DFT results

DFT-r2SCAN predicts that AsRh$_5$Zr (space group P4/mmm, no. 123) has a ratio of absorption cross-section to particle volume for a small sphere suspended in water at wavelengths of 400 to 700 nm of 11 μm²/μm³ and a ratio of absorption cross-section to particle volume for a small sphere suspended in water at wavelengths of 700 to 1350 nm of 5.1 μm²/μm³.

r2SCAN+rVV10 shifted to the HSE06 gap predicts that HPo$_2$Ta (space group R3m, no. 160) has a calculated offset of the absorption onset above the band gap of 0.51 eV, an optical absorption edge at 10 μm⁻¹ (direct transitions only) of 2.14 eV, an optical absorption coefficient for vertical transitions at a wavelength of 589 nm of 9.1 per μm and a limiting efficiency of a 0.5-micrometre-thick solar cell based on the direct absorption spectrum of 16.8 %.